DFT results

Task: estimate the r²SCAN+rVV10 result for Tl2ThSe3 [P21/m].
Answer: compression modulus 32 GPa